First-principles data

We ran PET-OMAD-S (machine-learned potential) on Y3Ru2Ag (P4/mmm) and found that its highest zone-centre vibration of the computed cell is 209.0 cm⁻¹.

We ran DFT (PBEsol) on ordered Si0.5Ge0.5 (Pmna) and found that its highest zone-centre vibration of the computed cell is 487.4 cm⁻¹.

When ordered Zn0.75Hg0.25S (P-43m) is calculated with hybrid DFT (HSE06), the highest zone-centre vibration of the computed cell is 317.6 cm⁻¹.

When Ba4Tl3InBi4 (Cm) is calculated with DFT (r2SCAN), the highest zone-centre vibration of the computed cell is 111.7 cm⁻¹.

We ran DFT (PBEsol) on RbNbF3 (Pm-3m) (remark: doubtful: the cells may be in different spin or electronic states, so their differences needn't come from the stated change) and found that its highest zone-centre vibration of the computed cell is 468.1 cm⁻¹.

We ran DFT (r2SCAN) on wurtzite ZnSe (P63mc) and found that its highest zone-centre vibration of the computed cell is 213.6 cm⁻¹.

We ran DFT (r2SCAN) on BaPb2Te3 (Immm) and found that its highest zone-centre vibration of the computed cell is 135.8 cm⁻¹.

When Li7AgO4 (P-43m) is calculated with MACE-MPA-0 (machine-learned potential), the highest zone-centre vibration of the computed cell is 580.3 cm⁻¹.